Calculated properties

## TiTa3O6 (R-3), neutral Ta interstitial, 40-atom cell, from the pure elements
HSE06 hybrid DFT results
remark: doubtful: it includes the strain energy of another functional's geometry
formation energy: 3.3 eV